Simulation summary

[r2SCAN+rVV10 on r2SCAN geometries] Ru in P63/mmc, cleavage through a sheet of Ge on Ru sites in the (0001) plane, 3.95 Ge per nm² or 1 per 4 primitive cells of the plane, neutral cell, cut between atomic planes 2.13 Å apart (remark: the same calculation in r2SCAN missed its lab check; r2SCAN probably overstates the clean faces' magnetism): segregation energy per Ge atom from the bulk to the relaxed fracture surface (negative for an embrittler) = -1.57 eV, relaxed (W_sep − W_sep,pure)/W_sep,pure = -15.2 %